DFT results

According to optB86b-vdW, ZnAl2O4 spinel has a calculated smallest direct gap of 4.026 eV.
At the Stillinger-Weber (force field) level, Hg4SSe2Te in P-4m2 (remark: without LO-TO splitting) shows a highest zone-center phonon of 333 cm-1.
According to LDA, Sc2SbSe in R-3m has a volume of 21 Å³/atom.
At the LDA level, the Au-Rh compound Au7Rh in Fm-3m shows a density of states within about 0.2 eV of the Fermi level of 0.564 states/eV per atom.